First-principles data

Zr8Pd5Pt3Sn2Ge2Si4 (Cm) was studied in r2SCAN meta-GGA, where its average volume per atom equals 19.6 Å³ per atom.